Computed values

Formula  Case  Theory  Remark  Result
α-quartz SiO2(0001) with 9.7 geminal silanols per nm²  etch step (*O)SiF3 + H2S(g) → *OH + SiF3(SH)(g) (H2S breaking the last Si-O back bond; once the site has reacted with 1 HF), 1.44 nm² cell  HSE06-D3(BJ)//r²SCAN+rVV10 with a CCSD(T) cluster correction  not checked against measurements  adsorption energy E_ads before reaction (negative = exothermic) -0.44 eV; ΔE (separated reactants → separated products) 0.74 eV; energy of reaction from infinitely separated reactants to surface-bound products prior to desorption 0.36 eV; desorption energy of the gas-phase product 0.38 eV
clean Si(001)-2×1 with +1.5% in-plane biaxial strain  reaction SiH2Cl2(g) → SiHCl2* + H* (dissociative adsorption) at the two atoms of one dimer (bare Si and bare Si), lateral cell area of 2.44 nm²  RPBE//r²SCAN+rVV10  not checked against measurements  E_ads before reaction (negative = bound) 0.11 eV; overall reaction energy, from the separated reactants to the product -1.69 eV
clean Si(001)-2x1, one Sb in the nearest non-bonded like site of the top layer  reaction SiH2Cl2(g) → SiHCl2* + H* (dissociative adsorption) at the two atoms of one dimer (bare Si and bare Si), lateral cell area of 2.36 nm²  HSE06-D3(BJ)//r²SCAN+rVV10  not checked against measurements  E_ads before reaction (negative = bound) -0.59 eV; overall reaction energy, from the separated reactants to the product -2.58 eV; ΔE_rxn from the separated reactants to the product, at the most favourable site found -2.69 eV
hydroxylated β-Ga2O3(010) with 5.8 terminal and 5.8 bridging OH/nm²  reaction O-GaMe2* + H2O → O-GaMe(OH)* + CH4 (co-reactant's ligand exchange; following O-H* + GaMe3 → O-GaMe2* + CH4; the grafted Ga is bonded to one O and one OH of the surface), lateral cell area of 1.37 nm²  HSE06-D3(BJ)//r²SCAN+rVV10  not checked against measurements  E_ads before reaction (negative = bound) -0.77 eV; ΔE_rxn from the separated reactants to the separated products -0.92 eV; reaction energy ΔE, separated reactants → separated products, at the most favorable site found -1.60 eV; E_rxn with the gaseous product still adsorbed, relative to the separated reactants -1.06 eV; desorption energy of the gaseous product 0.14 eV